{"compound": "Cd2BiNaSe4", "space_group": "P-3m1", "system": "element: Na", "method": "r²SCAN", "E_bind (least tightly bound Na atom) [eV]": 3.25, "voltage to remove the most loosely bound sodium atom [V]": 3.25, "decrease in cell volume on removing the least strongly bound Na atom [Å³]": 2.5, "net magnetic moment of the cell with one Na atom removed relative to the pristine cell [Bohr magnetons]": 0.00}